DFT results

The (100) surface of Na2SrCoO4 (I-4) (14.2 Å film) was studied in DFT (PBEsol), where its max. atomic spin moment ms equals 1.912 μB.